DFT results

At the optB88-vdW//r²SCAN+rVV10 level, dicarbonyl(cyclopentadienyl)cobalt adsorbed on a full inhibitor layer of bis(dimethylamino)dimethylsilane (bound by SiMe2(NMe2)2 + H* → SiC4H12N* + C2H7N; 0.7 per nm²) on amorphous SiO2 with a methylated surface, used as a model of SiOCH, having 2.8 Si-CH3 and 1.4 OH per square nanometer (simulation cell cross-section 1.45 nm²) (remark: not checked against measurements; one patch of a glass that a learned potential made; the slab may have a lower form) shows a molecular adsorption energy (negative if bound) of -0.74 eV.